| Formula | Space group | System | Functional | Result | experiment |
|---|---|---|---|---|---|
| stannite CuZn2GaSe4 | I-42m | - | HSE06 hybrid DFT | computed smallest direct band-gap energy E_g,dir 1.86 eV | - |
| CsKTa₂Si₄O₁₄ | Amm2, #38 | - | r2SCAN meta-GGA | computed smallest direct band-gap energy E_g,dir 4.22 eV | - |
| Zn₃Sn₂ON₄ | Cmc2₁, #36 | - | r2SCAN meta-GGA | computed E_g 0.0 eV | - |
| Hf₄CuZn₂ | Cmmm, #65 | - | r2SCAN meta-GGA | heat of formation -0.1 eV atom⁻¹ | - |
| FeF₃ | Cmmm, #65 | - | r2SCAN+U | heat of formation -2.6 eV atom⁻¹ | FeF3 (R-3c): formation enthalpy = -1039 kJ/mol, or -2.692 eV/atom |
| SrGdNiO₄ | I4mm, #107 | U: 5, valence: 3 | r2SCAN+U, with Gd³⁺ and U = 5 eV | r2SCAN+U energy of the highest occupied 4f state -6.7 eV; r2SCAN+U energy of the lowest unoccupied 4f state 5.1 eV | - |
| TaBO4 | I41/amd | - | HSE06 hybrid DFT | computed smallest direct band-gap energy E_g,dir 5.30 eV; density 8.05 g cm⁻³; signed distance to the hull of all other phases (positive above) -61 meV per atom | density = 7.86 g/cm³ (behierite) |
| LiMnNiSi | F4̄3m, #216 | - | a learned potential, on a structure that the potential relaxed and DFT didn't | mean atomic volume of the structure optimised with a machine-learned potential and not with DFT 11.78 A^3/atom; E_f (MLIP energy and geometry, not DFT-relaxed) -0.328 eV atom⁻¹; MLIP energy above competing phases (MLIP-relaxed structure, no DFT relaxation) 57 meV per atom | - |
| InBS3 | R-3c | - | HSE06 hybrid DFT | computed E_g 1.5 eV | - |
| CHA-type SiO₂ | - | - | r2SCAN meta-GGA | signed distance to the hull of all other phases (positive above) 21 meV per atom | - |
| Cs₂InGaCl₆ | Fm3̄m, #225 | - | r2SCAN+rVV10 | V/N 30 A^3/atom | - |
| Cs2TiBr6 | Fm-3m | - | r2SCAN+rVV10 | heat of formation -1.8 eV atom⁻¹ | formation enthalpy = -1553 kJ/mol |
| CeNi₅Sn₃ | Cmcm, #63 | - | r2SCAN meta-GGA | heat of formation -0.3 eV atom⁻¹ | - |
| Rb₂Te | R3̄, #148 | - | HSE06 hybrid DFT | computed E_g 1.9 eV | Rb2Te (phase not stated): band gap = 3.3 eV |
| SrV₂O₆ | Cmce, #64 | - | HSE06 hybrid DFT | computed smallest direct band-gap energy E_g,dir 4.64 eV | - |
| HfO2 | Pca21 | - | HSE06 hybrid DFT | magnetization M 0.0 μB per atom | - |
| Y2MgGeO6 | Pmc21 | - | r2SCAN meta-GGA | magnetization M 0.0 μB per atom | - |
| SrP2N4 | Ama2 | - | r2SCAN meta-GGA | heat of formation -1.0 eV atom⁻¹ | - |
| CuNi2O3 | C2/m | - | r2SCAN meta-GGA | density 6.85 g cm⁻³; crystal binding energy relative to isolated atoms 4.61 eV atom⁻¹ | - |
| Ta₂W₆HgSb | P4/nmm, #129 | - | the learned potential PET-MAD, at its own relaxed structure and not DFT's | volume after relaxation with a machine-learning potential only 18.55 A^3/atom; MLIP formation energy of the MLIP-relaxed structure -0.004 eV atom⁻¹; distance to the convex hull for the structure optimised solely with a machine-learnt potential 64 meV per atom | - |
| Ca4Rh5Si3 | C2/m | - | r2SCAN meta-GGA | heat of formation -0.7 eV atom⁻¹ | - |
| VRe₂ | I4/mmm, #139 | - | DFT (PBE) | V/N 14 A^3/atom | - |
| NaHS | Imm2, #44 | - | r2SCAN meta-GGA | heat of formation -0.8 eV atom⁻¹ | NaHS (R-3m): formation enthalpy = -56.5 kcal/mol, or -0.817 eV/atom (298 K) |
| KBeP | P4/nmm, #129 | - | r2SCAN+rVV10 | modulus of rigidity (G) 24.9 GPa; Young's modulus 59.7 GPa | - |
| KTl₃CuCl₅ | P4̄m2, #115 | - | r2SCAN+rVV10 | V/N 25 A^3/atom | - |
| LaCo₂Ge₂ | I4/mmm, #139 | - | r2SCAN meta-GGA | density 7.70 g cm⁻³; signed distance to the hull of all other phases (positive above) -19 meV per atom; crystal binding energy relative to isolated atoms 4.77 eV atom⁻¹; density of states at the Fermi energy 0.64 per eV per atom | - |
| BOF | I4̄, #82 | - | r2SCAN0 | computed E_g 9.9 eV | - |
| Na₅TbW₄O₁₆ | I4₁/a, #88 | - | r2SCAN+rVV10 | B_0 60 GPa | - |
| NaAuSe | Cmcm, #63 | - | r2SCAN+rVV10 | magnetization M 0.0 μB per atom | - |
| Be₅SiB₃ | Imm2, #44 | - | DFT (PBE) | magnetization M 0.0 μB per atom | - |
| Pb₂O(OH)I | C2/m, #12 | - | HSE06 hybrid DFT | computed E_g 2.9 eV | - |
| Hf₇Ti₃O₂₀ | P1̄, #2 | - | HSE06 hybrid DFT | heat of formation -3.5 eV atom⁻¹ | - |